hcp zinc metal (space group P6_3/mmc), (0001) surface, 9.8 Å slab
functional: PET-OMat-S (machine-learned potential)
surface energy σ: 0.4 J m⁻²
experimental value: surface energy = 0.575 J/m² (hcp, single crystal, (0001) face, cleavage)

CoCu2 (space group I4/mmm), (001) surface, 11.0 Å slab
functional: PET-OMat-S (machine-learned potential)
surface energy σ: 1.6 J m⁻²

ScNi2Si2 (space group I4/mmm), (100) surface, 3.8 Å slab
functional: PBE
surface energy σ: 1.8 J m⁻²

IrCoNiSi6 (space group P3m1), (11-20) surface, 5.8 Å slab
functional: PET-OMat-S (machine-learned potential)
surface energy σ: 1.4 J m⁻²